[G0W0 from r2SCAN] CdAu2SiSeS3 (Cm, #8): lowest direct r2SCAN+G0W0 bandgap = 2.05 eV, G₀W₀/r²SCAN gap difference E_g(direct) − E_g(fundamental) = 0.28 eV
[r2SCAN+U] Li4Ni3Ti3Sb2O16 (Cm, #8): formation energy per atom = -2.26 eV per atom
[r2SCAN+rVV10] RbSrCl3 (Pm-3m): bulk modulus = 24 GPa
[r2SCAN] Mg2Mn3O7 (P-1, #2): maximum local magnetic moment = 3.13 Bohr magnetons, net magnetization = 0.00 T, E(lowest non-FM order) − E(FM) = -43 meV per magnetic atom